Simulation summary

| compound | space group | case | functional | remark | energy relative to the P6/mmm ordering [meV per atom] |
|---|---|---|---|---|---|
| orthorhombic MgSiB4 | Immm, no. 71 | - | HSE06 | doubtful: it includes the strain energy of another functional's geometry | -19.76 |
| hexagonal YSiGe | P-6m2, no. 187 | P-6m2 order with 100% unlike pairs | AM05 | doubtful: it includes the strain energy of another functional's geometry | 5.934 |